DFT results

We ran LAK on r2SCAN geometries on an O atom (bonded to 1 In, 2 Ga and 1 Zn at 1.84 to 2.41 Å) in amorphous In-Ga-Zn-O (In:Ga:Zn = 1:3:2) (sample 2, generated by quenching, no defect introduced) (remark: such values missed their lab check; a learned potential made the glass) and found that its electric quadrupole coupling constant C_Q of the O-17 nucleus is 3.80 MHz.